Crystal & Theory & Interface energy [J/m²] \\
\hline
Er on an AlAs(110) substrate & r2SCAN & -2.72 \\
PdGe on a SiGe(110) substrate & r2SCAN & 0.961 \\
CoAl on an InGaP2(110) substrate & r2SCAN & 1.32 \\
Pt on an InGaAs2(110) substrate & r2SCAN & -0.556 \\
Y on an InAlAs2(001) substrate & r2SCAN & -2.77 \\
Hf3Si2 on an AlSb(001) substrate & r2SCAN & 0.824 \\
Gd on AlP(001) & r2SCAN & -2.13 \\
Sc on AlP(110) & r2SCAN & -1.42 \\